DFT results

We ran r²SCAN on Zn at the coincidence boundary between Cu (111) and Ti (0001) (one solute atom per 0.66 nm², matched at 4:3 surface cells, rotated by 30°, Ti strained by -0.6% and -0.6%) (remark: this method missed its lab check; an idealized interface, with no sites tried inside the Ti; the conductor would break within itself first) and found that its effect of solute on work of separation, per solute atom, Rice-Wang (positive = cohesion-enhancing, negative = embrittling), Ti-side fracture surface carrying the solute is 0.18 eV and its ΔW_sep per unit area, solute staying with the Ti slab on separation is 0.04 J/m2.
We ran rev-vdW-DF2 on O at the coincidence interface of Cu(111) with two sheets of 2H-MoS2 (one solute atom per 1.04 nm², matched at 19:12 surface cells, rotated by 6.6°, MoS2 strained by -0.2% and -0.2%) (remark: the same calculation in r2SCAN missed its lab check; an idealized interface, with no sites tried inside the MoS2) and found that its effect of solute on work of separation, per solute atom, Rice-Wang (positive = cohesion-enhancing, negative = embrittling), Cu-side fracture surface carrying the solute is -1.01 eV.
When Ga at the bcc Mo Σ17 (530)[001] symmetric tilt grain boundary (one solute atom per 0.87 nm²) is calculated with r²SCAN (remark: only its sign was checked against measurements), the solute-induced change in the work of separation per solute atom in the Rice-Wang model, lowest-energy site on either fracture surface (negative = embrittling) is -1.32 eV and the areal change in separation energy caused by the solute, for the most favorable site on either fracture surface is -0.24 J/m2.
When Sn at the Ir(111)‖3C-SiC(111) coincidence interface, SiC being Si-terminated (one solute atom per 0.77 nm², matched at 4:3 surface cells, rotated by 30°, SiC strained by 1.9% and 1.9%) is calculated with PBEsol (remark: the same calculation in r2SCAN missed its lab check; an idealized interface, with no sites tried inside the SiC; the conductor would break within itself first), the effect of solute on work of separation, per solute atom, Rice-Wang (positive = cohesion-enhancing, negative = embrittling), Ir-side fracture surface carrying the solute is -1.42 eV.
We ran PBEsol on Ir Σ5 (001) twist GB (fcc) with C (one solute atom per 0.74 nm²) (remark: only its sign in r2SCAN was checked against measurements) and found that its effect of solute on work of separation, per solute atom, Rice-Wang (positive = cohesion-enhancing, negative = embrittling), without solute rearrangement to other surface sites is -0.62 eV.
We ran RPBE on Mn in place of Sc at the Al₃Sc(111) / TaN(0001) (WC-type, Ta-terminated) coincidence interface (one solute atom per 0.87 nm², matched at 1:4 surface cells, rotated by 0°, TaN strained by -1.6% and -1.6%) (remark: the same calculation in r2SCAN missed its lab check; an idealized interface, with no sites tried inside the TaN; the conductor would break within itself first) and found that its Rice-Wang strengthening energy per solute atom (positive = strengthening, negative = embrittling), solute remaining on the TaN surface is 1.55 eV.
We ran RPBE on interfacial In in the Rh(111)/Ti-TiN(111) coincidence interface (Ti-terminated TiN) (one solute atom per 1.00 nm², matched at 16:13 surface cells, rotated by 13.9°, TiN strained by -0.4% and -0.4%) (remark: the same calculation in r2SCAN missed its lab check; an idealized interface, with no sites tried inside the TiN; the conductor would break within itself first) and found that its Rice-Wang strengthening energy per solute atom (positive = strengthening, negative = embrittling), solute remaining on the TiN surface is -0.06 eV.
We ran r²SCAN on Rh Σ5 (001) twist GB (fcc) with O (one solute atom per 0.72 nm²) (remark: only its sign was checked against measurements) and found that its solute-induced change in the work of separation per solute atom in the Rice-Wang model, lowest-energy site on either fracture surface (negative = embrittling) is -1.90 eV and its areal change in separation energy caused by the solute, for the most favorable site on either fracture surface is -0.42 J/m2.
We ran PBEsol on Zn at the Rh(111)/α-Al₂O₃(0001) coincidence interface with Al-terminated α-Al₂O₃ (one solute atom per 0.75 nm², matched at 3:1 surface cells, rotated by 30°, Al2O3 strained by -2.2% and -2.2%) (remark: the same calculation in r2SCAN missed its lab check; an idealized interface, with no sites tried inside the Al2O3; the cell's two interfaces act on each other across the thin layer) and found that its effect of solute on work of separation, per solute atom, Rice-Wang (positive = cohesion-enhancing, negative = embrittling), Rh-side fracture surface carrying the solute is -0.34 eV.
When Zn segregant at the Ta-terminated Rh(111)/WC-type TaN(0001) coincidence interface (one solute atom per 1.00 nm², matched at 16:13 surface cells, rotated by 13.9°, TaN strained by 1.5% and 1.5%) is calculated with r²SCAN (remark: this method missed its lab check; an idealized interface, with no sites tried inside the TaN; the host has moments that may be an artifact; the conductor would break within itself first), the effect of solute on work of separation, per solute atom, Rice-Wang (positive = cohesion-enhancing, negative = embrittling), Rh-side fracture surface carrying the solute is -0.46 eV and the ΔW_sep per unit area, solute staying with the Rh slab on separation is -0.07 J/m2.
We ran r²SCAN on Cr at the Ru(0001)/TiN(111) coincidence interface with Ti-terminated TiN (one solute atom per 1.01 nm², matched at 16:13 surface cells, rotated by 13.9°, TiN strained by 0.3% and 0.3%) (remark: this method missed its lab check; an idealized interface, with no sites tried inside the TiN; the conductor would break within itself first) and found that its effect of solute on work of separation, per solute atom, Rice-Wang (positive = cohesion-enhancing, negative = embrittling), Ru-side fracture surface carrying the solute is -0.33 eV and its ΔW_sep per unit area, solute staying with the Ru slab on separation is -0.05 J/m2.
When Zn at the fcc Cu Σ9 (114)[11̄0] symmetric tilt GB (one solute atom per 1.08 nm²) is calculated with RPBE (remark: only its sign in r2SCAN was checked against measurements), the effect of solute on work of separation, per solute atom, Rice-Wang (positive = cohesion-enhancing, negative = embrittling), without solute rearrangement to other surface sites is -0.11 eV.